Simulation summary

* O-deficient site (V_O) with 2 H added, close to the a-La2O3/a-HfO2 interface, 0.5 Å into the amorphous HfO2 from interface 1: HISS (remark: one site in one model; shallow levels aren't counted; the passivant doesn't stay bonded at the defect; includes a wider rearrangement of the stack; its depth differs with its charge) thermodynamically stable charge state with EF at the valence band maximum of amorphous La2O3 4 e, stable charge q with the Fermi energy at the amorphous La2O3 conduction-band edge -2 e
* an O vacancy with added H near the interface of amorphous La2O3 on amorphous SiO2, 2.4 Å into the amorphous La2O3 from interface 1: TASK (remark: one site in one model; shallow levels aren't counted; the passivant doesn't stay bonded at the defect; includes a wider rearrangement of the stack; its depth differs with its charge) thermodynamically stable charge state with EF at the valence band maximum of amorphous La2O3 3 e, stable charge q with the Fermi energy at the amorphous La2O3 conduction-band edge -1 e